Calculated properties

## Ga4SbAs3(100) surface in #215, terminated by half a plane of SbAs, with 2 Ga beneath, from the bulk band edges
r²SCAN+rVV10 results
ionisation energy: 5.01 eV

## Ho2Al(100) surface in #62, Ho-terminated, with Ho beneath
r²SCAN results
vacuum work function: 2.62 eV

## K3SbSe3(210) surface in #198, Sb-terminated, with K and Se beneath, from the bulk band edges
HSE results
EA: 1.66 eV

## AgMo6Te6 in #12
r²SCAN+rVV10 results
bulk layer spacing d: 7.81 Å
distance of closest approach between atoms of different layers: 3.58 Å

## Ba9Ge4O(100) surface in #87, BaO-terminated, with Ge beneath, from the bulk band edges
r²SCAN results
ionisation energy: 2.32 eV

## Ga2GeSe in I-42d, Ga vacancy, in the growth that favours it most
r²SCAN with HSE06 band edges results
ΔH_f (E_F = E_VBM + E_g/2): 1.94 eV

## alpha-quartz SiO2, sulfur atom occupying an oxygen lattice site paired with a carbon atom occupying a silicon lattice site
HSE results
remark: C_Si–S_O(-2) can rearrange into a lower defect; some electrons of C_Si–S_O(-2) may be the host's own; C_Si–S_O can rearrange into a lower defect; the host may rearrange around C_Si–S_O(-2); some electrons of C_Si(-2) may be the host's own; the host may rearrange around C_Si(-2)
binding energy of the complex (C_Si⁻² + S_O⁰ ⇌ (C_Si–S_O)⁻², positive if bound): 1.63 eV

## Sr2MgSb2 in Cmc21, Ho on Sr's site, site 4a at 0 0.03 0, in the growth that favours it most
r²SCAN+rVV10 with HSE06 band edges results
ΔH_f (E_F = E_VBM + E_g/2): 0.22 eV

## Sr2CdI6 in #162
r²SCAN+rVV10 results
volume per atom: 42.5 Å^3/atom

## KNa2YSi6O15 in Imma, Mg on Y's site, in the growth that favours it most
r²SCAN with HSE06 band edges results
remark: further charges may be stable
ΔH_f (E_F = E_VBM + E_g/2): 0.36 eV

## cubic Sc2O3 in Ia-3, Sc vacancy, site 8a at 0 0 0, in the growth that favours it most
r²SCAN with HSE06 band edges results
ΔH_f (E_F = E_VBM + E_g/2): 2.12 eV

## P2TeS6 in #146, chlorine atom occupying a sulfur lattice site, 9b position, fractional coordinates -0.01, 0.31, 0.97
HSE results
E(0/+1) - E_VBM: 1.21 eV
E_CBM - E(0/+1): 0.78 eV
E(−1/0) - E_VBM: 1.27 eV
E_CBM - E(−1/0): 0.72 eV